When orthorhombic Rb3Cu5Se5 in C2221, no. 20 (wavelength: 633, thickness: 10) is calculated with r2SCAN+rVV10, for the best-conducting or the mean polarisation, the lowest plasmon resonance energy (max-conductivity or avg. polarization) is 1.88 eV.
When rhombohedral Ta2O3F3 in R-3m, no. 166 (wavelength: 633, thickness: 10) is calculated with r2SCAN, for the best-conducting or the mean polarisation, the lowest plasmon resonance energy (max-conductivity or avg. polarization) is 2.09 eV.
When Y5N3F4 in I4/mmm is calculated with r2SCAN+D4, for the best-conducting or the mean polarisation, the lowest plasmon resonance energy (max-conductivity or avg. polarization) is 2.19 eV.
We ran r2SCAN, for the best-conducting or the mean polarisation on rhombohedral Ba2Ag in R-3m, no. 166 (remark: above a zero of ε1 at 4.04 eV that is too damped to count) and found that its lowest plasmon resonance energy (max-conductivity or avg. polarization) is 5.04 eV.